Simulation summary

TiGeO4 (space group I-4m2, No. 119) was studied in r2SCAN+SOC, where its calculated smallest direct gap equals 3.110 eV. Within sX-LDA, the (11-20) surface of Ca3SeC3 (space group P-6m2) (6.1 Å film) is found to have a calculated smallest direct gap of 0.319 eV. Within HISS+SOC, a sheet of Li2SeI6 (space group R-3) (1 layer) is found to have a calculated smallest direct gap of 2.539 eV. Within DFT-LDA, the (1 1 0) face of Ga2SnTe (space group I-42d, No. 122) (13.1 Å thick) is found to have a calculated smallest direct gap of 0.431 eV. Within HSEsol, the (010) surface of Hg3STe2 (space group Imm2) (20.1 Å film) is found to have a calculated smallest direct gap of 0.427 eV. Within HISS, the (1 0 0) face of Na2MgSnSe4 (space group I-4, No. 82) (10.3 Å thick) is found to have a calculated smallest direct gap of 3.082 eV. The (1 0 0) face of Cs2PdI2Cl4 (space group I4/mmm, No. 139) (4.0 Å thick) was studied in HSE, where its calculated smallest direct gap equals 2.321 eV. Within HSE, RhAsS (space group Pmn2_1, No. 31) is found to have a calculated smallest direct gap of 1.789 eV. Within HSE, CdZrF6 (space group Fm-3m, No. 225) is found to have a calculated smallest direct gap of 8.517 eV. Within HSE, the (0 1 0) face of CdZn4Se2Te3 (space group Cm, No. 8) (4.2 Å thick) is found to have a calculated smallest direct gap of 3.121 eV. Within HSE12s, the (110) surface of Ca5S4Se (space group C2/m) (7.6 Å film) is found to have a calculated smallest direct gap of 2.935 eV. The (1 0 0) face of CsAuClF2 (space group C2/m, No. 12) (9.4 Å thick) was studied in SCAN+rVV10, where its calculated smallest direct gap equals 1.450 eV. Within DFT-LDA, the (010) surface of SnGeSi (space group Imma) (4.2 Å film, hydrogen-capped) is found to have a calculated smallest direct gap of 0.626 eV. Within HISS, the (1 0 0) face of Cd2Zn3S4Se (space group Imm2, No. 44) (7.9 Å thick) is found to have a calculated smallest direct gap of 3.318 eV. Within HSEsol+SOC, the (1 0 0) face of ordered Si0.5Sn0.5 (space group Pmna, No. 53) (slab thickness 4.2 Å, H-passivated) is found to have a calculated smallest direct gap of 2.261 eV. Within HSE03, the (0 1 0) face of In3AsS3 (space group Cm, No. 8) (6.1 Å thick) is found to have a calculated smallest direct gap of 1.898 eV. The (0 1 0) face of Ga6P2As3Sb (space group Cm, No. 8) (6.0 Å thick) was studied in GGA-PBEsol, where its calculated smallest direct gap equals 1.089 eV. In experiments on CuGe2P3 (E1, F-43m), the optical gap is 0.9 eV (powder, 300 K, diffuse reflection). CuGe2P3 (space group Cc, No. 9) was studied in HSE, where its calculated smallest direct gap equals 1.102 eV. ordered In0.5Ga0.5S (space group P2_1/m, No. 11) was studied in rVV10, where its calculated smallest direct gap equals 1.290 eV. Within GGA-PBEsol, MgHg2Zn2Se5 (space group I-4m2, No. 119) is found to have a calculated smallest direct gap of 0.373 eV. Within HISS, the (1 0 0) face of In4GaAs2Sb3 (space group Imm2, No. 44) (8.9 Å thick) is found to have a calculated smallest direct gap of 1.392 eV. FrAgS (space group Cmcm, No. 63) was studied in HSE12, where its calculated smallest direct gap equals 3.149 eV. Within HISS+SOC, Ba3Si2As4 (space group C2/c) is found to have a calculated smallest direct gap of 1.628 eV. Within HSE, a (11-20) film of BeZnS2 (about 7 Å thick ({110} on the underlying cubic axes), with Se for the outermost S) is found to have a calculated smallest direct gap of 4.370 eV.